First-principles data

wurtzite AlN doped with 4.17% Lu on the cation sites, zero stress, single Al$_{46}$Lu$_{2}$N$_{48}$ SQS, lowest-energy unconstrained switching path found, 48 f.u. reversed
functional: DFT (LDA)
remark: not checked against measurements
ferroelectric switching energy barrier: 87.7 meV per formula unit

polar orthorhombic (Pca21) Hf0.5Zr0.5O2 with B on 6.25% of the cation sites and compensating vacancies on 1.56% of the O sites, stress-free, one quasi-random Hf15Zr15B2O63 cell, uniform polarization reversal through the tetragonal structure
functional: DFT (LDA)
remark: not checked against measurements; the tetragonal structure is distorted
ferroelectric switching energy barrier: 85.8 meV per formula unit
energy of the switched state referenced to the as-built state, dopants staying on the same sites: 13.5 meV per formula unit
c-axis spontaneous polarization, half the polarization change on switching: 47.9 μC/cm2

wurtzite AlN doped with 20.8% B on the cation sites, zero stress, one Al$_{38}$B$_{10}$N$_{48}$ SQS supercell, coherent switching path through the planar layered-hexagonal structure
functional: DFT (LDA)
remark: not checked against measurements
ferroelectric switching energy barrier: 310.7 meV per formula unit
energy of the switched state referenced to the as-built state, dopants staying on the same sites: 0.3 meV per formula unit

Sc-doped polar orthorhombic ZrO$_{2}$ (Pca2₁) with Sc on 6.25% of cation sites and charge-compensating vacancies on 1.56% of O sites, (111) film with ε$_{xx}$ = ε$_{yy}$ = +3% in the film plane, one Zr$_{30}$Sc$_{2}$O$_{63}$ SQS supercell, homogeneous reversal via space group Pbcm, O atoms traversing the cation planes
functional: DFT (LDA)
remark: not checked against measurements; the polar phase is strongly distorted
ferroelectric switching energy barrier: 160.8 meV per formula unit
energy of the switched state referenced to the as-built state, dopants staying on the same sites: -4.9 meV per formula unit
c-axis spontaneous polarization, half the polarization change on switching: 74.5 μC/cm2